With DFT (LDA), we obtain for Sb_{Mg} in wurtzite-derived Mg2PN3 (12.5% Sb) a total magnetic moment per cell of 0.999 Bohr magnetons and a largest local spin magnetic moment μ_spin of 0.245 Bohr magnetons.
With hybrid DFT (HSE06), we obtain for In_{Cd} (site 4 of 4) in trigonal Cd2ZnS2Te (P3m1) (6.25% In) (remark: doubtful: a missing or small moment may come from starting with too little spin, or none) a total magnetic moment per cell of 0.000 Bohr magnetons and a largest local spin magnetic moment μ_spin of 0.000 Bohr magnetons.
Calculations on Bi_{Se} in triclinic CdHgC4N4Se4 (P1) (1 in 8) with DFT-PBEsol (remark: doubtful: the cell isn't fully relaxed) yield a total magnetic moment per cell of 1 Bohr magnetons and a largest local spin magnetic moment μ_spin of 0.183 Bohr magnetons.
Calculations on F_{O} in rhombohedral MgCoO3 (R-3) (1 in 24) with r²SCANh yield a total magnetic moment per cell of 7 Bohr magnetons and a largest local spin magnetic moment μ_spin of 0.910 Bohr magnetons.
With mTASK, we obtain for As substituting for Si in Al2SiO5 (Pnnm) (1 in 4) a total magnetic moment per cell of 0.996 Bohr magnetons and a largest local spin magnetic moment μ_spin of 0.249 Bohr magnetons.
Calculations on Cl_{S} (site 2 of 10) in triclinic CuZn3InS5 (P1) (5% Cl) with r²SCAN+D3(BJ)-ATM yield a total magnetic moment per cell of 1 Bohr magnetons and a largest local spin magnetic moment μ_spin of 0.237 Bohr magnetons.
Calculations on K_{Ba} in orthorhombic BaCO3 (Ama2) (12.5% K) with DFT-PBEsol yield a total magnetic moment per cell of 1 Bohr magnetons and a largest local spin magnetic moment μ_spin of 0.052 Bohr magnetons.
Calculations on Pt_{Cr} in monoclinic KCrO2 (C2/m) (1 in 8) with hybrid DFT (HSE06) (remark: doubtful: the run may have ended in a false, metastable or unconverged electronic or spin state) yield a total magnetic moment per cell of 2 Bohr magnetons.
Calculations on Ni_{Cr} in monoclinic AgCrTiS4 (P2/m) (1 in 4) with DFT-PBEsol (remark: doubtful: the moment doesn't fit the electron count, so bands are partly filled on this k-mesh) yield a total magnetic moment per cell of 9.355 Bohr magnetons and a largest local spin magnetic moment μ_spin of 2.514 Bohr magnetons.
Calculations on I substituting for Te (3-fold site) in RuFeTe4 (P2/m) (1 in 16) with PBEsol+SOC yield a total magnetic moment per cell of 0.999 Bohr magnetons, a largest local spin magnetic moment μ_spin of 0.280 Bohr magnetons and a maximum absolute local orbital moment of 0.026 Bohr magnetons.
Calculations on C substituting for N (site 4 of 4) in InAl3N4 (Pm) (6.25% C) with DFT (LDA) yield a total magnetic moment per cell of 1 Bohr magnetons and a largest local spin magnetic moment μ_spin of 0.518 Bohr magnetons.
With r²SCANh, we obtain for Cl substituting for Te (site 3 of 4) in BeZn3Te4 (P3m1) (1 in 16) (remark: doubtful) a total magnetic moment per cell of 0.500 Bohr magnetons and a largest local spin magnetic moment μ_spin of 0.053 Bohr magnetons.
Calculations on Cr_{i}^{0} in cubic K3CrH6 (Fm-3m) (40-atom cell) with DFT-PBEsol yield a total magnetic moment per cell of 16.01 Bohr magnetons and a largest local spin magnetic moment μ_spin of 3.033 Bohr magnetons.
Calculations on V_{Se}^{0} in monoclinic KFeSSe (P2) (32-atom cell) with DFT-PBEsol (remark: doubtful: it relaxed to a cell whose proportions differ from the given one's by over 8%) yield a total magnetic moment per cell of 0.000 Bohr magnetons and a largest local spin magnetic moment μ_spin of 2.617 Bohr magnetons.
With DFT (r2SCAN), we obtain for N_{O} (next to 2 Al and 1 V) in orthorhombic AlVO4 (Pnc2) (1 in 16) a total magnetic moment per cell of 1 Bohr magnetons and a largest local spin magnetic moment μ_spin of 0.678 Bohr magnetons.
With DFT (LDA), we obtain for Fe_{Ga} (site 2 of 2) in trigonal Sc3Ga2Al3N8 (P3m1) (1 in 6) a total magnetic moment per cell of 5 Bohr magnetons and a largest local spin magnetic moment μ_spin of 3.919 Bohr magnetons.
With DFT-PBEsol, we obtain for Ni_{Al} in tetragonal Al2SiS (I-42d) (1 in 32) a total magnetic moment per cell of 0.988 Bohr magnetons and a largest local spin magnetic moment μ_spin of 0.449 Bohr magnetons.
With BLYP, we obtain for V substituting for W in WN2 (Fd-3m) (25% V) (remark: doubtful) a total magnetic moment per cell of 0.000 Bohr magnetons and a largest local spin magnetic moment μ_spin of 0.000 Bohr magnetons.
Calculations on Ge_{V} in cubic HfV2O7 (Pa-3) (1 in 8) with DFT (r2SCAN) yield a total magnetic moment per cell of 1 Bohr magnetons and a largest local spin magnetic moment μ_spin of 0.114 Bohr magnetons.
Calculations on N_{O} (next to 1 Hf and 1 Zr) in trigonal Ba3Hf2ZrO9 (P-3m1) (1 in 18) with r²SCAN+D3(BJ)-ATM yield a total magnetic moment per cell of 1 Bohr magnetons and a largest local spin magnetic moment μ_spin of 0.699 Bohr magnetons.
With DFT (r2SCAN), we obtain for Ge_{B} (site 2 of 2) in monoclinic Ca4LuB3O10 (Cm) (1 in 6) a total magnetic moment per cell of 1 Bohr magnetons and a largest local spin magnetic moment μ_spin of 0.123 Bohr magnetons.
With r²SCAN+rVV10, we obtain for F_{O} (4-fold site) in monoclinic ScHf2NbO8 (C2) (1 in 16) a total magnetic moment per cell of 1 Bohr magnetons.
With DFT-PBEsol, we obtain for Cu_{W} in h-WO3 (P6/mmm) (11.1% Cu) (remark: doubtful: the moment doesn't fit the electron count, so bands are partly filled on this k-mesh) a total magnetic moment per cell of 3.888 Bohr magnetons and a largest local spin magnetic moment μ_spin of 0.964 Bohr magnetons.
With TASK, we obtain for Zn_{Ge} in ilmenite-type MgGeO3 (R-3) (1 in 8) a total magnetic moment per cell of 1.995 Bohr magnetons and a largest local spin magnetic moment μ_spin of 0.235 Bohr magnetons.
Calculations on Ag_{Mg} in lithium niobate-type MgTiO3 (1 in 8) with DFT-PBEsol yield a total magnetic moment per cell of 1 Bohr magnetons and a largest local spin magnetic moment μ_spin of 0.411 Bohr magnetons.
Calculations on a neutral Cu interstitial in LaCrF6 (Fm-3m) (32-atom cell) with DFT-PBEsol (remark: doubtful: two programs disagree under PBEsol) yield a total magnetic moment per cell of 11 Bohr magnetons.
Calculations on Mn_{Cu} in tetragonal UCuPO (P4/nmm) (1 in 8) with HISS yield a total magnetic moment per cell of 20.69 Bohr magnetons and a largest local spin magnetic moment μ_spin of 3.595 Bohr magnetons.
Calculations on V_{Br}^{0} (15-fold site) in hexagonal Sr7H12Br2 (P-6) (63-atom cell) with HLE17 yield a total magnetic moment per cell of 1 Bohr magnetons and a largest local spin magnetic moment μ_spin of 0.022 Bohr magnetons.
Calculations on W substituting for Nb (8-fold site) in NaNb3O8 (Ibam) (1 in 6) with MGGAC yield a total magnetic moment per cell of 1.001 Bohr magnetons and a largest local spin magnetic moment μ_spin of 0.676 Bohr magnetons.
With DFT (r2SCAN), we obtain for V_{H}^{0} in trigonal K2NaRhH6 (P-3m1) (30-atom cell) a total magnetic moment per cell of 1 Bohr magnetons and a largest local spin magnetic moment μ_spin of 0.193 Bohr magnetons.
Calculations on Cu_{Si} in 2H-SiC (P63mc) (1 in 36) with r²SCAN+D3(BJ) (remark: doubtful) yield a total magnetic moment per cell of 3 Bohr magnetons.
Calculations on tetragonal Cs6Tl3Ti3Br16Cl2 (I4mm) (far pair) with r²SCAN+rVV10 yield a total magnetic moment per cell of 3 Bohr magnetons and a largest local spin magnetic moment μ_spin of 0.906 Bohr magnetons.